{"compound": "the reaction O3* → O2* + O* on Ir(100)", "method": "RPBE//rev-vdW-DF2", "remark": "it probably has a faster way to split; no saddle, as the path falls straight to the products; a reactant or product has no intact minimum", "highest energy on the proposed pathway, relative to the vapor-phase reactant [eV]": -2.01}